Simulation summary

When the (100) surface of Ga5P2As3 in Imm2 (5.9 Å film) is calculated with MACE-MPA-0 (machine-learned potential), the surface energy is 0.64 J/m2. When Cd substituting for Al (site 1 of 6) in Ta2NbWAl12 in Pmmm (1 in 24) is calculated with DFT (PBE), the density of states within about 0.4 eV of the Fermi level is 0.196 states/eV per atom. When a neutral F interstitial (F_i) in GeO8Si3 in C2 (24-atom cell) is calculated with PBE+D3, the net spin moment of the cell is 1 μB and the largest spin moment on one atom is 0.210 μB. When a neutral F vacancy (site 2 of 4) in Mg3ZnF8 in Pmmm (36-atom cell) is calculated with DFT (PBE) (remark: doubtful), the net spin moment of the cell is 1 μB. We ran DFT-LDA on the (110) surface of InSb (13.8 Å film) (remark: doubtful: it includes the strain energy of another functional's geometry) and found that its surface energy is 0.54 J/m2. When a B substitutional on C (B_C) (site 2 of 3) in C3W2Zr2 in R3m (1 in 12) is calculated with r2SCAN meta-GGA, the lattice constant a is 3.177 Å, the lattice constant c is 30.66 Å, the mean distance from the doped site to its 6 nearest neighbours is 2.283 Å and the change in volume per atom is 0.630 %. When RuCoCuAl3 in Amm2 is calculated with DFT (PBE), the density of states within about 0.2 eV of the Fermi level is 0.446 states/eV per atom, the spin polarisation near the Fermi level is -6.53 % and the largest spin moment on one atom is 0.432 μB. We ran DFT (PBE) on a neutral Rh vacancy defect (Vac_Rh) in Al2RhRu in P4/mmm (32-atom cell, from the pure elements) (remark: doubtful: it includes the strain energy of another functional's geometry) and found that its formation energy is 2.24 eV. When Ga3O6Sc in R3 is calculated with SCAN (remark: doubtful: it includes the strain energy of another functional's geometry), the formation energy is -2.44 eV/atom. When AlAsGaSb in Pm is calculated with r2SCAN meta-GGA, the hole mass (harmonic mean over directions) is 0.118 m_e. When a free-standing 2D crystal of BiSbSeTe2 in R3m (2 layers) is calculated with revPBE+D3(BJ), the cleavage energy is 0.69 J/m2. We ran PW91 on a neutral Nb vacancy defect (Vac_Nb) in B-Nb2O5 (28-atom cell) and found that its net spin moment of the cell is 5 μB and its largest spin moment on one atom is 1.431 μB. When Cl substituting for S (site 1 of 3) in WMoS3Te in P3m1 (1 in 12) is calculated with r2SCAN+D3(BJ), the substitution energy is 1.59 eV. When a free-standing 2D crystal of Mo2ReS5Se in Cm (1 layer) is calculated with PBE+D3(BJ), the density of states within about 0.2 eV of the Fermi level is 0.617 states/eV per atom. We ran PBE+D3(BJ) on the (100) surface of Mg2O3Zn in C2/m (12.8 Å film) and found that its electron affinity is 2.91 eV. When GdCo3Ni2 in P6/mmm is calculated with DFT (PBEsol), the density is 9.492 g/cm³, the mean distance to the nearest neighbour is 2.466 Å, the lattice constant a is 4.791 Å, the lattice constant c is 3.973 Å, the mean distance from Co to its 6 nearest neighbours is 2.404 Å and the mean distance from Ni to its 6 nearest neighbours is 2.420 Å. We ran DFT (PBE) on the (010) surface of Al2CuNi in Cm (8.7 Å film) and found that its mean distance to the nearest neighbour is 2.458 Å, its distance between the film's outermost nuclei is 7.400 Å and its shortest distance between two atoms is 2.361 Å. When Ge2SiSn in P-4m2 is calculated with r2SCAN meta-GGA, the volume is 24.8 Å³/atom. When the (10-10) surface of CN2Ti3 in P-3m1 (5.2 Å film) is calculated with DFT-LDA (remark: doubtful: it includes the strain energy of another functional's geometry), the surface energy is 3.74 J/m2. When a neutral Sr-on-Ba antisite (Sr_Ba) in Ba2O8P2Sr in R-3m (26-atom cell, from the pure elements) is calculated with MACE-MPA-0 (machine-learned potential), the formation energy is -0.04 eV. We ran DFT (PBEsol) on B2NP in R3m and found that its formation energy is -0.35 eV/atom. We ran PBE+D3(BJ) on a neutral H interstitial (H_i) in Se5Ta2Te3W2 in P3m1 (36-atom cell) (remark: doubtful) and found that its density of states within about 0.4 eV of the Fermi level is 0.357 states/eV per atom. We ran DFT (PBE) on P substituting for C in Al2CS in R3m (under -2% of biaxial strain in the (0001) plane (on the ordered crystal's own axes), 1 in 7) and found that its lattice constant a is 3.386 Å, its lattice constant c is 18.55 Å, its mean distance from the doped site to its 4 nearest neighbours is 2.295 Å and its change in volume per atom is 0.899 %. When As substituting for C (site 1 of 3) in Ti6C5N in C2/m (1 in 15) is calculated with DFT-LDA, the substitution energy is 2.60 eV.